First-principles data

| Crystal | Symmetry | Case | Method | Remark | Result |
|---|---|---|---|---|---|
| Cu6Ni6AgCo2 | Fmm2 | - | MACE-MPA-0 (machine-learned potential) | - | volume per atom 11.8 A^3/atom |
| Ta6TiC7 | R-3m | Mo substituting for Ta (site 3 of 3), 5.56% Mo | r²SCAN | - | N(E) within ~0.4 eV of EF 0.305 states/eV per atom |
| AuAg | Pmma | (001) surface, 15.0 Å film | vdW-DF-cx | - | workfunction 4.92 eV |
| ordered Ga0.625Al0.375As | R3m | - | HSE | - | calculated largest gap near EF 1.637 eV; calculated energy gap between occupied and unoccupied states 1.637 eV |
| AlB3PAs3 | Pm | neutral As on the P site (As_{P}), 32 atoms per supercell | DFT-LDA | - | N(E) within ~0.4 eV of EF 0.036 states/eV per atom |
| AlGaFe | I4mm | - | SevenNet-l3i5 (machine-learned potential) | - | volume per atom 13.0 A^3/atom |
| SnAu2Ba | P6_3/mmc | Pb atom occupying a Sn lattice site (Pb_{Sn}), on 1 of 8 sublattice sites | r2SCAN+SOC | doubtful: it includes the strain energy of another functional's geometry | substitution energy 0.40 eV |
| Cu2GeSeTe2 | Imm2 | - | r²SCAN | - | volume per atom 25.0 A^3/atom |
| Sc5GeTe4 | I4/m | (100) surface, 9.1 Å film | r²SCAN | - | workfunction 3.26 eV |
| Ti3FeMnO8 | Cm | - | HSE | not the ground state | calculated band-gap energy 1.78 eV |
| AgCuO2 | P21/c | (010) surface, 6.5 Å film | HISS | - | IP 6.07 eV |
| Ti2Pt2InBi | I-42d | - | rMS-RPBEl | doubtful | effective mass of electrons 0.92 m_0 |
| NbZrHf2N3 | R3m | (11-20) slab, 6.3 Å thin film | BEEF-vdW | - | calculated band-gap energy 0.00 eV |
| VCa2O4 | Pbam | (0 1 0) slab, 13.7 Å thin film | HSE | - | conduction band minimum below the vacuum level 1.07 eV |
| Cs2Lu2Bi2S | I4/mmm | neutral Cs vacancy, 35-atom cell, from the pure elements | MACE-MPA-0 (machine-learned potential) | - | formation enthalpy 0.84 eV |
| wurtzite lithium bromide | - | (10-10) slab, 10.7 Å thin film | DFT-LDA | doubtful: it includes the strain energy of another functional's geometry | E_surf 0.26 J m⁻² |
| Al5Ni4Rh | P4/mmm | (1 1 0) slab, 4.1 Å thin film | GGA-PBEsol | - | workfunction 4.80 eV |
| Ga2Ba4O | P2_1/m | Al atom occupying a Ga lattice site (Al_{Ga}) (7-fold site), on 1 of 8 sublattice sites | r2SCAN+SOC | doubtful: it includes the strain energy of another functional's geometry | substitution energy 0.48 eV |
| Ga6P5As | P31m | (10-10) slab, 17.4 Å thin film | GGA-PBEsol | - | conduction band minimum below the vacuum level 3.96 eV |
| Co2CuSrF8 | Cmmm | (0 1 0) slab, 10.8 Å thin film | PBEsol+U | - | largest atomic spin magnetic moment 2.795 Bohr magnetons |
| NiSr4O6 | R-3c | neutral Sr vacancy defect (Vac_{Sr}) (6-fold site), 44 atoms per supercell | r2SCAN+rVV10 | - | calculated largest gap near EF 1.458 eV; calculated energy gap between occupied and unoccupied states 0.000 eV |
| ordered AlSb0.75P0.25 | P-43m | neutral Al vacancy defect (Vac_{Al}), 32 atoms per supercell | DFT-LDA | doubtful: the moment doesn't fit the electron count, so bands are partly filled on this k-mesh | net spin magnetization integrated over the cell 0.614 Bohr magnetons; largest atomic spin magnetic moment 0.113 Bohr magnetons |
| zinc-blende ZnPo | - | (1 1 0) slab, 11.1 Å thin film | HSE | - | E_surf 0.20 J m⁻² |
| ordered Sr0.5Ca0.5Bi3 | P4/mmm | La atom occupying a Sr lattice site (La_{Sr}), on 1 of 4 sublattice sites | GGA-PBEsol | doubtful | N(E) within ~0.4 eV of EF 0.549 states/eV per atom |